r2SCAN predicts that trigonal Sn2CaS3 (P-3m1) (fixed CaSn2Se3 cell) has a lowest zone-center optical phonon frequency (negative if imaginary) of -78.86 cm⁻¹.

HSE06 predicts that Ti3AlC (Pm-3m) (-1.2% biaxial strain in the (001) plane) has a computed Eg of 0.00 eV.

r2SCAN gives rhombohedral Bi2Pt2Pd (R-3m) ((0001) biaxial strain, ε∥ = +2%, ε⊥ = 0) a mean distance to the closest neighbouring atom of 2.784 Å, a shortest Bi–neighbor distance in the first coordination shell of 2.769 Å and a longest Bi–neighbour distance in the first coordination sphere of 2.942 Å.

PBEsol predicts that spinel copper(II) gallate has an E_f of -1.48 eV atom⁻¹. As measured, it has a formation enthalpy of -1228 kJ/mol, or -1.8182 eV/atom (298 K).

PET-OMat-S (machine-learned potential) gives tetragonal ZnIr2Mo (P4/mmm) (remark: without LO-TO splitting) a highest-frequency Γ mode without LO–TO splitting of 241 cm⁻¹.

HSE06 predicts that Ti4IrZn3 (P4/mmm) (remark: without LO-TO splitting) has a highest-frequency Γ mode without LO–TO splitting of 307 cm⁻¹.

PBEsol predicts that cubic SnAlPt (F-43m) has a bulk modulus B of 125 GPa.

PBEsol predicts that tetragonal WTa3 (P4/mmm) has a DOS within ~0.2 eV of EF of 1.045 states/eV per atom, a mean Fermi velocity ⟨vF⟩ of 5.879 10⁵ m/s, an isotropic shear modulus μ (Hill approximation) of 74.00 GPa, an isotropic Young's modulus in the Voigt–Reuss–Hill (VRH) scheme of 200.9 GPa, a C11 of 333.1 GPa and a C12 of 188.6 GPa.

HSE06 predicts that monoclinic IrN2 (iridium pernitride) (P21/c) ((010) biaxial strain, ε∥ = +2.4%, ε⊥ = 0) has a computed Eg of 0.96 eV.

PBEsol gives cubic AlRu7 (Fm-3m) a DOS within ~0.2 eV of EF of 1.138 states/eV per atom.

HSE06 gives tetragonal PdNb6W (I4/mmm) a computed Eg of 0.00 eV.

MACE-MPA-0 (machine-learned potential) gives cubic Ag4PdY (F-43m) an E_f of -0.22 eV atom⁻¹.